{"compound": "MnAgZn", "space_group": "No. 129", "system": "neutral antisite Mn on the Zn sublattice, 24-atom supercell", "method": "DFT-PBEsol", "remark": "doubtful", "N(E) within ~0.4 eV of E_F [states/eV per atom]": 0.589, "spin polarization around the Fermi energy [%]": 2.25, "total magnetization of the cell [μ_B]": 3.987, "largest atomic spin magnetic moment [μ_B]": 3.372}
{"compound": "Al3BN2P2", "space_group": "No. 156", "system": "neutral H interstitial, 32-atom supercell", "method": "vdW-DF-cx", "N(E) within ~0.4 eV of E_F [states/eV per atom]": 0.053}
{"compound": "MnCo4Ga3", "space_group": "R-3m", "method": "DFT-r2SCAN", "N(E) within ~0.4 eV of E_F [states/eV per atom]": 0.585, "largest atomic spin magnetic moment [μ_B]": 3.151}
{"compound": "Hf6CN", "space_group": "No. 163", "system": "Cl substitutional on C, 16.7% Cl substitution", "method": "MS-B86bl", "N(E) within ~0.4 eV of E_F [states/eV per atom]": 0.641}
{"compound": "TiAuIn2", "space_group": "No. 123", "system": "neutral vacant Ti site, 32-atom supercell", "method": "r2SCAN+SOC", "N(E) within ~0.4 eV of E_F [states/eV per atom]": 0.529}
{"compound": "La2Ni3CuAs4", "space_group": "No. 115", "method": "DFT-r2SCAN", "N(E) within ~0.4 eV of E_F [states/eV per atom]": 0.375}
{"compound": "2H-TaS2", "space_group": "P63/mmc", "system": "Pb substituting for Ta, 1 in 8", "method": "rVV10", "N(E) within ~0.4 eV of E_F [states/eV per atom]": 0.625}
{"compound": "TaSi4C5", "space_group": "No. 156", "method": "WC", "N(E) within ~0.4 eV of E_F [states/eV per atom]": 0.209}
{"compound": "TaWMo2Se8", "space_group": "P-6m2", "system": "Hf substituting for Mo, 1 in 6", "method": "rev-vdW-DF2", "N(E) within ~0.4 eV of E_F [states/eV per atom]": 0.369}
{"compound": "BaRhAl6", "space_group": "P4/mmm", "method": "BLYP", "N(E) within ~0.4 eV of E_F [states/eV per atom]": 0.383}
{"compound": "Cr2GaC MAX phase", "system": "Au substitutional on Ga, on 1 of 8 sublattice sites", "method": "DFT-HSE06", "N(E) within ~0.4 eV of E_F [states/eV per atom]": 0.206, "spin polarization around the Fermi energy [%]": -12.20, "total magnetization of the cell [μ_B]": 29.13, "largest atomic spin magnetic moment [μ_B]": 2.062}
{"compound": "CuMn2S4", "space_group": "No. 141", "system": "Ge substitutional on Mn, on 1 of 8 sublattice sites", "method": "DFT-r2SCAN", "N(E) within ~0.4 eV of E_F [states/eV per atom]": 0.373, "spin polarization around the Fermi energy [%]": 75.03, "total magnetization of the cell [μ_B]": 24.35, "largest atomic spin magnetic moment [μ_B]": 3.677}
{"compound": "Zr4CN3", "space_group": "No. 2", "system": "P substitutional on C, on 1 of 4 sublattice sites", "method": "r2SCAN+rVV10", "N(E) within ~0.4 eV of E_F [states/eV per atom]": 0.299}
{"compound": "Pd4Au2Ag", "space_group": "No. 1", "system": "neutral H interstitial, 28-atom supercell", "method": "MGGAC", "N(E) within ~0.4 eV of E_F [states/eV per atom]": 0.801}
{"compound": "La2PdZn4Ga3", "space_group": "No. 115", "system": "neutral Zn self-interstitial, 30-atom supercell", "method": "DFT-HSE06", "N(E) within ~0.4 eV of E_F [states/eV per atom]": 0.338}
{"compound": "Ta4MoSi3C8", "space_group": "No. 156", "system": "neutral vacant C site (site 1 of 8), 48-atom supercell", "method": "DFT-HSE06", "N(E) within ~0.4 eV of E_F [states/eV per atom]": 0.345}
{"compound": "KNa2NiO2", "space_group": "No. 139", "system": "neutral vacant K site, 30-atom supercell", "method": "DFT (LDA)", "N(E) within ~0.4 eV of E_F [states/eV per atom]": 0.462, "spin polarization around the Fermi energy [%]": -97.21, "total magnetization of the cell [μ_B]": 6, "largest atomic spin magnetic moment [μ_B]": 0.871}
{"compound": "Y2GaSi2", "space_group": "No. 127", "system": "neutral H interstitial, 30-atom supercell", "method": "DFT-HSE06", "N(E) within ~0.4 eV of E_F [states/eV per atom]": 0.300}
{"compound": "Hf3TaRu2", "space_group": "No. 123", "method": "HSE03", "N(E) within ~0.4 eV of E_F [states/eV per atom]": 0.527}
{"compound": "UCuSb", "space_group": "No. 194", "method": "DFT-PBEsol", "N(E) within ~0.4 eV of E_F [states/eV per atom]": 1.506, "spin polarization around the Fermi energy [%]": 31.39, "largest atomic spin magnetic moment [μ_B]": 1.943}
{"compound": "Ir3InB", "space_group": "No. 166", "system": "Hg substitutional on In, on 1 of 7 sublattice sites", "method": "DFT-HSE06", "N(E) within ~0.4 eV of E_F [states/eV per atom]": 0.308}
{"compound": "Zr4GaC3", "space_group": "No. 194", "system": "neutral vacant C site (site 1 of 2), 48-atom supercell", "method": "DFT-r2SCAN", "N(E) within ~0.4 eV of E_F [states/eV per atom]": 0.262}
{"compound": "Pd25Ge9", "space_group": "No. 147", "method": "DFT (LDA)", "N(E) within ~0.4 eV of E_F [states/eV per atom]": 0.440}
{"compound": "TaPd5Zn4", "space_group": "No. 123", "system": "neutral vacant Zn site (site 1 of 2), 40-atom supercell", "method": "DFT-HSE06", "N(E) within ~0.4 eV of E_F [states/eV per atom]": 0.277}
{"compound": "Zr4Au3In", "space_group": "No. 123", "method": "r2SCAN+SOC", "N(E) within ~0.4 eV of E_F [states/eV per atom]": 0.911}
{"compound": "Ni9Si2Sb", "space_group": "No. 123", "system": "Co substitutional on Ni (site 2 of 4), 5.56% Co substitution", "method": "DFT-r2SCAN", "N(E) within ~0.4 eV of E_F [states/eV per atom]": 0.637}
{"compound": "Co2Al5", "space_group": "No. 194", "system": "Cu substitutional on Al (next to 6 Al and 6 Co), on 1 of 20 sublattice sites", "method": "HISS", "N(E) within ~0.4 eV of E_F [states/eV per atom]": 0.264}
{"compound": "RuSn8", "space_group": "No. 189", "method": "rev-vdW-DF2", "N(E) within ~0.4 eV of E_F [states/eV per atom]": 0.595}
{"compound": "TaIrSi", "space_group": "Pnma", "system": "Ag substituting for Ir, 12.5% Ag", "method": "mBEEF", "N(E) within ~0.4 eV of E_F [states/eV per atom]": 0.357}
{"compound": "Ti8C5", "space_group": "No. 166", "system": "Cl substitutional on C (site 2 of 3), 20% Cl substitution", "method": "DFT-r2SCAN", "N(E) within ~0.4 eV of E_F [states/eV per atom]": 0.504}
{"compound": "1T'-TaTe2", "space_group": "C2/m", "method": "BEEF-vdW", "N(E) within ~0.4 eV of E_F [states/eV per atom]": 0.422}
{"compound": "Ge3C", "space_group": "No. 44", "method": "AM05", "N(E) within ~0.4 eV of E_F [states/eV per atom]": 0.094}